DFT results

## 4H-SiC (P63mc), S on C's site next to interstitial H, 4H polytype, charge +1, on the C site with 4 Si at 1.89 Å
r²SCAN results
atoms-in-molecules (AIM) charge of one silicon atom 0.4 Å from the defect's center: 2.73 e
average net Bader charge of 3 carbon atoms at a distance of 1.9 Å from the defect centre: -2.71 e
average net Bader charge of 2 silicon atoms at a distance of 3.0 Å from the defect centre: 2.74 e
atoms-in-molecules (AIM) charge of one silicon atom 3.1 Å from the defect's center: 2.73 e
average net Bader charge of 3 silicon atoms at a distance of 3.4 Å from the defect centre: 2.72 e
average net Bader charge of 3 carbon atoms at a distance of 3.6 Å from the defect centre: -2.70 e